Calculated properties

LAK on r2SCAN geometries run on InGaZnO4 (amorphous, quench rate = 270 K/ps), In atom (bonded to 5 O; 2.80 Å from the defect) at an O vacancy (charge 0; the missing O was bonded to 2 In, 1 Ga and 1 Zn; nearest metals Ga at 1.5 Å, Zn at 2.2 Å, In at 2.3 Å, In at 2.8 Å and Ga at 3.3 Å) (remark: such values missed their lab check, which had only other elements; a learned potential made the glass; the sign means little, as η is near 1) finished: quadrupole coupling C_Q of ¹¹⁵In = -291 MHz